magnetite (Fe3O4) (Fd-3m): calculated and measured properties

Young's modulus. Calculations give 145 GPa with LDA, 151 GPa with BLYP, 152 GPa with PBEsol, 144 GPa with rVV10, 137 GPa with RPBE, 138 GPa with vdW-DF2, 142 GPa with BEEF-vdW, 148 GPa with PBE, 155 GPa with AM05 and 140 GPa with revPBE. Measurements give 219 GPa (magnetite).

Shear modulus. Calculations give 56.1 GPa with BLYP, 53.9 GPa with LDA, 57.2 GPa with AM05, 51.2 GPa with vdW-DF2, 54.6 GPa with PBE, 51.7 GPa with revPBE, 53.2 GPa with rVV10, 50.4 GPa with RPBE, 56 GPa with PBEsol and 52.3 GPa with BEEF-vdW. In the lab it is 60.3 GPa (magnetite, inverse spinel, single crystal, VRH average from single-crystal constants, GHz ultrasonic interferometry).

C12. Calculations give 140 GPa with rVV10, 132 GPa with BEEF-vdW, 128 GPa with RPBE, 129 GPa with BLYP, 145 GPa with AM05, 126 GPa with vdW-DF2, 151 GPa with PBEsol, 131 GPa with LDA, 130 GPa with revPBE and 139 GPa with PBE. In the lab it is 108 GPa (magnetite, spinel, single crystal, 298 K).

C11. Calculations give 218 GPa with BLYP, 218 GPa with revPBE, 209 GPa with vdW-DF2, 212 GPa with RPBE, 249 GPa with PBEsol, 222 GPa with BEEF-vdW, 231 GPa with rVV10, 243 GPa with AM05, 232 GPa with PBE and 216 GPa with LDA. Experiment gives 275 GPa (magnetite, spinel, single crystal, 298 K), 272.5 GPa (magnetite, single crystal), 270 GPa (magnetite, spinel, single crystal, 298 K) and 273 GPa (magnetite, single crystal, 298 K).

Longitudinal speed of sound. Calculations give 6.83 km/s with AM05, 6.65 km/s with RPBE, 6.7 km/s with revPBE, 6.34 km/s with LDA, 6.74 km/s with BEEF-vdW, 6.71 km/s with vdW-DF2, 6.82 km/s with PBE, 6.81 km/s with BLYP, 6.83 km/s with rVV10 and 6.88 km/s with PBEsol. Experiment gives 7.4 km/s (magnetite, mean value for mineral).

Cohesive energy. Calculations give 5.26 eV/atom with r2SCAN, 5.15 eV/atom with PBE and 5.42 eV/atom with r²SCAN+rVV10. In the lab it is 3364 kJ/mol, or 4.9808 eV per atom (standard enthalpy of atomisation at 298 K), 4.97 eV per atom (cubic, atomization enthalpy at 298 K, thermochemical cycle) and 5 eV per atom (heat of atomization of crystalline solid).

C44. Calculations give 56.7 GPa with RPBE, 63.3 GPa with LDA, 60.6 GPa with PBE, 65.4 GPa with BLYP, 57.7 GPa with BEEF-vdW, 57.9 GPa with revPBE, 63.4 GPa with AM05, 59.4 GPa with vdW-DF2, 59 GPa with rVV10 and 61.4 GPa with PBEsol. Measurements give 97 GPa (magnetite, single crystal).

Net moment. Calculations give 0.571 μB/atom with HSE06, 0.571 μB/atom with r²SCAN+U, 0.571 μB/atom with BLYP, 0.571 μB/atom with optB86b-vdW, 0.569 μB/atom with LDA, 0.571 μB/atom with MS-PBEl, 0.571 μB/atom with r2SCAN, 0.571 μB/atom with r²SCANh, 0.571 μB/atom with PBE, 0.571 μB/atom with PBE0, 0.571 μB/atom with PBEsol, 0.571 μB/atom with B3LYP, 0.564 μB/atom with AM05+U and 0.571 μB/atom with RPBE. Experiment gives 0.583 μB (saturation moment per atom, inverse spinel), 0.586 μB (saturation moment per atom, magnetite, 0 K) and 0.57 μB (saturation moment per atom, inverse spinel).

Debye temperature. Calculations give 489 K with rVV10, 497 K with PBEsol, 502 K with BLYP, 482 K with vdW-DF2, 482 K with LDA, 485 K with BEEF-vdW, 477 K with RPBE, 494 K with PBE, 502 K with AM05 and 482 K with revPBE. In the lab it is 548 K (298 K, IR absorption), 314 K (300 to 800 K, effective value for Fe on octahedral B site only, from recoil-free fraction, Mössbauer line areas), 334 K (300 to 800 K, effective value for Fe on tetrahedral A site only, from recoil-free fraction, Mössbauer line areas) and 633 K (magnetite, from elastic constants).

Bulk modulus. Calculations give 159 GPa with BLYP, 156 GPa with RPBE, 178 GPa with AM05, 170 GPa with PBE, 159 GPa with revPBE, 176 GPa with PBEsol, Reuss's bound at 300 K, on the crystal relaxed again in that, 159 GPa with LDA, 162 GPa with BEEF-vdW, 154 GPa with vdW-DF2, 184 GPa with PBEsol and 170 GPa with rVV10. Measurements give 183 GPa (magnetite (spinel), 298 K, isothermal, K' fixed at 4.0, X-ray diffraction), 186 GPa (magnetite, K' fixed at 4, high-pressure X-ray diffraction), 181 GPa (magnetite, single crystal, isothermal, diamond anvil cell XRD) and 185.7 GPa (magnetite, inverse spinel, single crystal, adiabatic, GHz ultrasonic interferometry).